Simulation summary

## bare Ru(0001) slab, surface Ru atom (bonded to 9 Ru, and to N and C of the adsorbate; 0.1 Å below the adsorbate-free surface's top heavy atom; one of 2 alike) beside intact adsorbed 1,3-dimethylimidazol-2-ylidene, at a coverage of 0.99/nm²
r2SCAN ΔSCF on r2SCAN+rVV10 geometries results
remark: its lab check passed, but had no case like this
Ru 3d5/2 XPS peak position on a Fermi-referenced binding-energy scale calibrated with one measured line: 279.94 eV
Ru 3d5/2 binding energy shift relative to the substrate peak: -0.06 eV
Ru 3d5/2 BE shift from the substrate line (initial-state part only): -0.07 eV
Ru 3d5/2 XPS shift due to final-state effects, measured from the substrate's own peak: 0.01 eV